Computed values

crystal; system; functional; remark; net growth per cycle (GPC) of Rh at 300 °C [atoms/nm²]; net growth per cycle (GPC) of Rh at 400 °C [atoms/nm²]
RhH(PF3)4 + CH3CH2I + H2 thermal ALD of Rh on an Rh(111) substrate, reactants dosed in the order listed; doses: 10 Pa for 2 s then 100 Pa for 10 s then 100 Pa for 10 s, with 5 s purges; a mean-field microkinetic model on optB88-vdW//rev-vdW-DF2 (worse than guessing on published processes); "this model missed its lab check; no growth of Rh, with solid Rh2P favoured; that may be false, as this functional puts deposition too far uphill; the precursor alone deposits more if its residues can form a compound"; 0.11; 0.11